DFT results

Fe2H in P-4m2 by r2SCAN meta-GGA -> magnetic moment per atom 1.73 μB per atom
Ti2Co in No. 139 by GGA-PBE -> magnetic moment per atom 0.11 μB per atom